Formula	Symmetry	Case	Theory	Remark	Pair interaction energy (negative = attractive) [eV]
tetragonal RuSi7Ge8	P-4m2, tetragonal	far pair	PBEsol	-	0.164
tetragonal Sr4CaB3PN5	P4/mmm, tetragonal	close pair	BEEF-vdW	doubtful: it includes the strain energy of another functional's geometry	1.668
monoclinic Ti9Ge2Te16	C2/m, monoclinic	middle pair	r2SCAN	doubtful: it includes the strain energy of another functional's geometry	0.083
Mg3Al2Cd16Te21	Cm	far pair	HSE06	doubtful: it includes the strain energy of another functional's geometry	0.099